Calculated properties

## amorphous In-Ga-Zn-O (In:Ga:Zn = 4:1:1), In atom (bonded to 6 O; 3.89 Å from the defect) at an O vacancy with one H 4.2 Å away (charge -1; as H on metal; the missing O was bonded to 1 In and 2 Ga; the metals nearest to the vacant site are Zn at 1.7 Å, In at 1.8 Å, In at 2.3 Å, In at 2.4 Å and Ga at 3.5 Å)
LAK on r2SCAN geometries results
remark: such values missed their lab check, which had only other elements; a learned potential made the glass; metals trap two of the electrons, and in HSE06 such forms are almost never as stable as charge +1
nuclear quadrupole interaction constant C_Q(¹¹⁵In): 232 MHz

## non-crystalline In-Zn oxide of metal composition In:Zn = 2:1, In atom (bonded to 4 O; to 5 O without the defect; 2.56 Å from the defect) at an O vacancy (charge +2; the missing O was bonded to 3 In and 1 Zn; nearest metals In at 2.0 Å, Zn at 2.4 Å, In at 2.5 Å, In at 2.6 Å and Zn at 3.2 Å)
LAK on r2SCAN geometries results
remark: such values missed their lab check, which had only other elements; a learned potential made the glass
nuclear quadrupole interaction constant C_Q(¹¹⁵In): 243 MHz

## non-crystalline In-Ga oxide of metal composition In:Ga = 1:5, In atom (bonded to 5 O at 2.08 to 2.26 Å), defect-free, quenched sample 3
HSE06 on r2SCAN geometries results
remark: such values missed their lab check, which had only other elements; a learned potential made the glass
nuclear quadrupole interaction constant C_Q(¹¹⁵In): -251 MHz

## amorphous In-Ga-Zn-O (In:Ga:Zn = 3:1:2), In atom (bonded to 5 O; 3.03 Å from the defect) at an O vacancy (charge +2; the missing O was bonded to 3 In; nearest metals In at 2.5 Å, In at 2.6 Å, In at 3.0 Å, Zn at 3.2 Å and Zn at 3.4 Å)
r2SCAN meta-GGA results
remark: such values missed their lab check, which had only other elements; a learned potential made the glass
nuclear quadrupole interaction constant C_Q(¹¹⁵In): 441 MHz
quadrupole asymmetry parameter η: 0.26

## non-crystalline In-Zn oxide of metal composition In:Zn = 5:1, In atom (bonded to 5 O; 2.77 Å from the defect) at two interstitial H from a split H2 (charge 0; as one H on metal and a hydroxyl; the metals nearest to either H are In at 1.8 Å, Zn at 2.3 Å, Zn at 2.4 Å, In at 2.8 Å and In at 2.8 Å)
HSE06 on r2SCAN geometries results
remark: such values missed their lab check, which had only other elements; a learned potential made the glass
nuclear quadrupole interaction constant C_Q(¹¹⁵In): 316 MHz

## amorphous In-Ga oxide (In:Ga = 1:2), In atom (bonded to 6 O at 2.10 to 2.50 Å), defect-free, quenched sample 6
r2SCAN meta-GGA results
remark: such values missed their lab check, which had only other elements; a learned potential made the glass
nuclear quadrupole interaction constant C_Q(¹¹⁵In): 175 MHz
quadrupole asymmetry parameter η: 0.39

## amorphous In2O3, In atom (neighbours O at 2.13, 2.13, 2.18, 2.26, 2.32 and 2.32 Å; nearest metal In at 3.17 Å; 3.32 Å from the defect) at an O vacancy (charge +2; the missing O was bonded to 4 In; nearest metals In at 2.1 Å, In at 2.3 Å, In at 2.6 Å, In at 2.7 Å and In at 3.3 Å)
LAK on r2SCAN geometries results
remark: such values missed their lab check, which had only other elements; a learned potential made the glass
nuclear quadrupole interaction constant C_Q(¹¹⁵In): 107 MHz
quadrupole asymmetry parameter η: 0.58

## amorphous In-Ga-Zn oxide (In:Ga:Zn = 1:1:2), In atom (bonded to 5 O; 3.57 Å from the defect) at an O vacancy (charge +2; the missing O was bonded to 4 Zn; nearest metals Zn at 1.9 Å, Zn at 2.2 Å, Zn at 2.4 Å, Zn at 2.7 Å and Zn at 2.9 Å)
LAK on r2SCAN geometries results
remark: such values missed their lab check, which had only other elements; a learned potential made the glass
nuclear quadrupole interaction constant C_Q(¹¹⁵In): -178 MHz

## amorphous In-Ga-Zn-O (In:Ga:Zn = 1:4:1), In atom (bonded to 6 O; 2.72 Å from the defect) at interstitial H (charge -1; as a hydroxyl; nearest metals Ga at 2.4 Å, In at 2.7 Å, Ga at 3.0 Å, Ga at 3.3 Å and Ga at 3.4 Å)
HSE06 on r2SCAN geometries results
remark: such values missed their lab check, which had only other elements; a learned potential made the glass; metals trap two of the electrons, and in HSE06 such forms are almost never as stable as charge +1; includes a lasting rearrangement of the glass
nuclear quadrupole interaction constant C_Q(¹¹⁵In): 154 MHz

## amorphous In-Ga-Zn oxide (In:Ga:Zn = 2:1:2), In atom (bonded to 5 O; 3.91 Å from the defect) at an O vacancy holding two H (charge +2; as one H on metal and a hydroxyl; the missing O was bonded to 2 In and 1 Zn; nearest metals In at 1.8 Å, Zn at 2.5 Å, Zn at 2.7 Å, In at 2.8 Å and Zn at 3.2 Å)
HSE06 on r2SCAN geometries results
remark: such values missed their lab check, which had only other elements; a learned potential made the glass; the structure isn't a minimum in HSE06; includes a lasting rearrangement of the glass
nuclear quadrupole interaction constant C_Q(¹¹⁵In): 371 MHz

## amorphous In-Ga-Zn-O (In:Ga:Zn = 5:1:6), In atom (with a share of the trapped electrons; neighbours O at 2.14, 2.27, 2.34 and 2.42 Å; nearest metal Zn at 2.84 Å; 1.57 Å from the defect) at an O vacancy with one H 2.5 Å away (charge -1; as H on metal; the missing O was bonded to 2 In and 2 Zn; the metals nearest to the vacant site are In at 1.6 Å, In at 1.9 Å, In at 2.5 Å, Zn at 2.5 Å and Zn at 2.8 Å)
r2SCAN meta-GGA results
remark: such values missed their lab check, which had only other elements; a learned potential made the glass; it may ionize in a larger cell; metals trap two of the electrons, and in HSE06 such forms are almost never as stable as charge +1; includes a lasting rearrangement of the glass
nuclear quadrupole interaction constant C_Q(¹¹⁵In): -218 MHz
quadrupole asymmetry parameter η: 0.72

## amorphous In-Ga oxide (In:Ga = 1:1), In atom (bonded to 5 O at 2.10 to 2.30 Å), defect-free, quenched sample 5
HSE06 on r2SCAN geometries results
remark: such values missed their lab check, which had only other elements; a learned potential made the glass
nuclear quadrupole interaction constant C_Q(¹¹⁵In): 160 MHz

## amorphous In-Ga-Zn oxide (In:Ga:Zn = 3:2:1), In atom (with a share of the trapped electrons; neighbours O at 2.14, 2.26, 2.27 and 2.34 Å; nearest metal In at 3.00 Å; 4.72 Å from the defect) at interstitial H (charge -1; as a hydroxyl; nearest metals In at 2.4 Å, Zn at 2.4 Å, In at 2.5 Å, Ga at 2.6 Å and In at 3.1 Å)
HSE06 on r2SCAN geometries results
remark: such values missed their lab check, which had only other elements; a learned potential made the glass; metals trap two of the electrons, and in HSE06 such forms are almost never as stable as charge +1
nuclear quadrupole interaction constant C_Q(¹¹⁵In): 292 MHz
quadrupole asymmetry parameter η: 0.64

## amorphous In-Ga-Zn-O (In:Ga:Zn = 1:3:2), In atom (with a share of the trapped electrons; neighbours O at 2.13, 2.17 and 2.17 Å; nearest metal In at 2.90 Å; 3.88 Å from the defect) at interstitial H (charge -1; as a hydroxyl; nearest metals Zn at 2.6 Å, Zn at 2.7 Å, Ga at 2.7 Å, In at 2.8 Å and Ga at 2.9 Å)
LAK on r2SCAN geometries results
remark: such values missed their lab check, which had only other elements; a learned potential made the glass; metals trap two of the electrons, and in HSE06 such forms are almost never as stable as charge +1
nuclear quadrupole interaction constant C_Q(¹¹⁵In): -305 MHz
quadrupole asymmetry parameter η: 0.39

## amorphous In-Ga-Zn-O (In:Ga:Zn = 5:1:3), In atom (bonded to 6 O; 2.50 Å from the defect) at interstitial H (charge +1; as a hydroxyl; nearest metals Zn at 2.4 Å, Ga at 2.4 Å, In at 2.4 Å, In at 2.5 Å and Zn at 2.6 Å)
LAK on r2SCAN geometries results
remark: such values missed their lab check, which had only other elements; a learned potential made the glass
nuclear quadrupole interaction constant C_Q(¹¹⁵In): 133 MHz

## amorphous In-Ga-Zn oxide (In:Ga:Zn = 10:1:1), In atom (bonded to 5 O at 2.08 to 2.20 Å), defect-free, quenched sample 5
HSE06 on r2SCAN geometries results
remark: such values missed their lab check, which had only other elements; a learned potential made the glass
nuclear quadrupole interaction constant C_Q(¹¹⁵In): 272 MHz

## non-crystalline In-Ga oxide of metal composition In:Ga = 2:1, In atom (bonded to 6 O at 2.09 to 2.42 Å), defect-free, quenched sample 8
HSE06 on r2SCAN geometries results
remark: such values missed their lab check, which had only other elements; a learned potential made the glass
nuclear quadrupole interaction constant C_Q(¹¹⁵In): -248 MHz

## amorphous In-Ga-Zn-O (In:Ga:Zn = 2:1:3), In atom (bonded to 5 O at 2.09 to 2.32 Å), defect-free, quenched sample 3
r2SCAN meta-GGA results
remark: such values missed their lab check, which had only other elements; a learned potential made the glass
nuclear quadrupole interaction constant C_Q(¹¹⁵In): -169 MHz
quadrupole asymmetry parameter η: 0.13

## amorphous In-Ga-Zn-O (In:Ga:Zn = 3:1:1), In atom (bonded to 5 O at 2.09 to 2.16 Å), defect-free, quenched sample 8
HSE06 on r2SCAN geometries results
remark: such values missed their lab check, which had only other elements; a learned potential made the glass
nuclear quadrupole interaction constant C_Q(¹¹⁵In): 247 MHz

## low-density amorphous InGaZnO4 (4.75 g/cm³), In atom (bonded to 5 O; 2.79 Å from the defect) at two interstitial H from a split H2 (charge 0; as one H on metal and a hydroxyl; the metals nearest to either H are In at 1.7 Å, Zn at 2.4 Å, Zn at 2.4 Å, In at 2.8 Å and Zn at 3.4 Å)
LAK on r2SCAN geometries results
remark: such values missed their lab check, which had only other elements; a learned potential made the glass; the structure isn't a minimum in HSE06
nuclear quadrupole interaction constant C_Q(¹¹⁵In): -237 MHz

## amorphous In-Ga-Zn-O (In:Ga:Zn = 2:3:1), In atom (bonded to 5 O at 2.08 to 2.16 Å), defect-free, quenched sample 7
r2SCAN meta-GGA results
remark: such values missed their lab check, which had only other elements; a learned potential made the glass
nuclear quadrupole interaction constant C_Q(¹¹⁵In): 294 MHz
quadrupole asymmetry parameter η: 0.25

## amorphous In-Ga-Zn-O (In:Ga:Zn = 1:3:6), In atom (bonded to 5 O; 3.25 Å from the defect) at interstitial H (charge +1; as a hydroxyl; nearest metals Ga at 2.5 Å, Zn at 2.6 Å, In at 3.0 Å, Zn at 3.0 Å and Zn at 3.1 Å)
HSE06 on r2SCAN geometries results
remark: such values missed their lab check, which had only other elements; a learned potential made the glass
nuclear quadrupole interaction constant C_Q(¹¹⁵In): 160 MHz

## amorphous In-Zn oxide (In:Zn = 1:1), In atom (bonded to 5 O at 2.04 to 2.33 Å), defect-free, quenched sample 7
HSE06 on r2SCAN geometries results
remark: such values missed their lab check, which had only other elements; a learned potential made the glass
nuclear quadrupole interaction constant C_Q(¹¹⁵In): 250 MHz

## non-crystalline In-Zn oxide of metal composition In:Zn = 1:5, In atom (bonded to 5 O; 2.90 Å from the defect) at interstitial H (charge +1; as a hydroxyl; nearest metals Zn at 2.3 Å, Zn at 2.3 Å, Zn at 2.6 Å, Zn at 2.6 Å and Zn at 2.7 Å)
r2SCAN meta-GGA results
remark: such values missed their lab check, which had only other elements; a learned potential made the glass
nuclear quadrupole interaction constant C_Q(¹¹⁵In): 192 MHz
quadrupole asymmetry parameter η: 0.33